Task: estimate the HISS result for H_i-La_Hf in m-HfO2 (N↑ − N↓ equivalent to 2 μB at q = +2 and 1 μB at q = +1) (remark: the same atoms are lower as another defect).
Answer: mass-weighted displacement ΔQ between the charge states (+2/+1) 3.65 amu^½ Å and largest displacement of an atom between the charge states (+2/+1) 0.16 Å